First-principles data

| formula | symmetry | case | method | substitutional energy [eV] |
|---|---|---|---|---|
| SrAu4CuGa2 | R-3m | Ag_Cu, site fraction 1/4 | HSE06 | 0.4 |